DFT results

Within r²SCAN, Mg on the Na site (Mg(Na)) (site 1 of 2) in NaSe₂ in I4̄2d (sublattice concentration 1/16) is found to have an a of 10.25 Å, a cell length c of 12.06 Å and a per-atom volume change ΔV/V0 of -0.904 %. Sc6Zr2Ag in P-62m was studied in r²SCAN, where its a equals 8.515 Å, its cell length c equals 3.326 Å, its calculated density equals 4.453 g/cm³, its average nearest-neighbor distance ⟨dNN⟩ equals 3.014 Å and its minimum interatomic distance equals 2.878 Å.